1. glassy MgAl2O4, reaction Mg-O + H2O → Mg-OH + H-O of one molecule with one Mg-O bond, lowest obtained in a survey of bonds of the same type: rev-vdW-DF2 on r2SCAN+rVV10 geometries (remark: barely checked against measurements; a learned potential made the glass; probably about 0.2 eV too low, to judge by coupled cluster on molecules; the search is unsure in glasses with a metal; the molecule may have easier ways to react) E(TS) − E(free molecule) − E(empty glass) -0.31 eV
2. (101)-oriented SiO2 in the α-cristobalite phase with a surface NH2 concentration of 4.9/nm², reaction N-H* + Si2Cl6 → N-Si(SiCl3)Cl2* + HCl (first ligand exchange; SiCl3 = trichlorosilyl), 1.63 nm² supercell: r2SCAN+rVV10 (remark: this method missed its lab check on barriers; a higher saddle may lie on the way; the surface is metastable, as it has a lower form) surface reaction barrier from the adsorbed reactant, E_act 0.38 eV, E_TS relative to separated reactants -0.54 eV, reverse barrier from the adsorbed products 0.25 eV, energetic span of the reaction path, desorption included (largest rise from any state to a later one) 0.69 eV
3. second intermediate in the aqueous cleavage of the Si-Si bond of Si(SiH3)2(OH)-SiH3 (a cluster model of silicon) by water (helped by NH3), 3 further explicit waters, etchant at 1 mol/L, associative path; at this point: with the bond broken and a new group on the center: ωB97M-V/SMD//B3LYP-D4 IAO-derived charge of the silicon center 1.02 e, IAO charge on the leaving Si -0.24 e
4. YF3 surface with (010) orientation, reaction YH3* → Y vacancy + YH3(g) at a top Y atom (originally bonded to 8 F), 1.66 nm² supercell: r2SCAN+rVV10 (remark: not checked against measurements) energy change on desorption of the etch product 6.61 eV
5. Ruddlesden-Popper Sr3Sn2O7, stress-free, space group Cmc21, the ideal Ruddlesden-Popper cell's axes a ≤ b, single domain at 0 K and fixed strain: r2SCAN+rVV10 with PBEsol's Born charges and ε∞ (remark: not checked against measurements) lowest principal static dielectric constant 12.5, second-largest principal static dielectric constant 14.9, largest eigenvalue of the static dielectric tensor 20.2
6. Cl adsorbed on clean Pt(110), coverage 13.8 nm⁻², 0.87 nm² supercell: r2SCAN+rVV10 (remark: a rebuilt layer, which a real surface needn't reach; its electronic state is in doubt; r2SCAN+rVV10's magnetism here may be an artefact) mean net atomic charge (Bader) of added Cl with 2 Pt neighbours -0.26 e, mean bonded Cl-Pt interatomic distance, added Cl attached to 2 Pt 2.378 Å
7. gas-phase reaction MoCl4 + SiH4 → MoHCl3 + SiH3Cl: CCSD(T)//PBE0-D3(BJ) (remark: not checked against measurements) 298 K reaction enthalpy 15.1 kJ mol⁻¹
8. SF6 adsorbed on β-Si3N4(0001) with 6.0 NH2 and 6.0 NH per nm², coverage 0.67 per nm², intact: r2SCAN+rVV10 net QTAIM charge of the adsorbate -0.03 e, ΔE_vac on adsorption 0.08 eV
9. gas-phase reaction NiCl2 + NH3 → NiCl(NH2) + HCl: PBE0-D3(BJ) (remark: not checked against measurements) 298 K reaction enthalpy 81.6 kJ mol⁻¹, entropy of reaction at 298 K and 1 bar 12 J/(mol K)
10. silicon atom replacing sulfur in a free-standing 2H-WS2 monolayer: HSE06 (remark: not checked against measurements) formation energy when neutral (from diamond-structure Si and α-S) 4.14 eV
11. splitting of Rh(acac)2 adsorbed on Rh(211) into surface-bound Rh(CH3C(O)CHC(CH2)O)(acac) and one H adatom, acac: acetylacetonate: rev-vdW-DF2 (remark: this method puts whole depositions too far uphill) reaction energy with each species adsorbed separately -0.41 eV
12. WC (P-6m2, No. 187), lithium interstitial: r2SCAN (remark: not checked against measurements) solution energy of Li relative to bulk Li 2.54 eV
13. amorphous 5:1:6 indium-gallium-zinc oxide, H on metal at an O vacancy holding two H (charge +2): HSE06 on r2SCAN geometries (remark: such values missed their lab check, which had only other elements; a learned potential made the glass; some sites include a lasting rearrangement of the glass) ²H C_Q magnitude (mean of 4 sites) 0.067 MHz, minimum magnitude of the ²H quadrupolar coupling constant C_Q over 4 sites 0.054 MHz, upper end of the range of ²H C_Q magnitudes at 4 sites 0.088 MHz, site-to-site variation in the absolute ²H quadrupole coupling constant C_Q (1σ, 4 sites) 0.016 MHz
14. gallium zinc oxide (amorphous, 2 Ga per 1 Zn), O atom (bonded to 2 Ga and 2 Zn at 1.91 to 2.07 Å), sample 2, generated by quenching, no defect introduced: r2SCAN (remark: such values missed their lab check; a learned potential made the glass; the sign means little, as η is near 1) C_Q(¹⁷O) 2.58 MHz, EFG asymmetry parameter η 0.90
15. conversion of the ring species cyclo[CH2CH2CH2CH2CH2CH]* to cyclo[CH2CH2CH2CH2CHCH]* with release of H* onto Ir(111): rev-vdW-DF2 d_TS(C-H), breaking bond 1.57 Å, imaginary frequency of the transition state (magnitude, rigid slab) 721 1/cm, transition-state net Bader charge of the adsorbate 0.05 e, ZPVE correction to the forward barrier height -0.09 eV
16. I-loss channel forming AlBrI⁻ in DEA to gaseous AlBrI2: PBE0-D3(BJ)//ωB97X-D3(BJ) (remark: not checked against measurements) thermodynamic threshold (T = 0 K) 0.84 eV